{"compound": "Ca13Mg8Te7O42", "space_group": "Cm", "method": "r²SCAN", "magnetic moment per atom [μB per atom]": 0.00}
{"compound": "GaSbO4 (gallium antimonate)", "space_group": "Pnc2", "method": "r²SCAN", "magnetic moment per atom [μB per atom]": 0.00}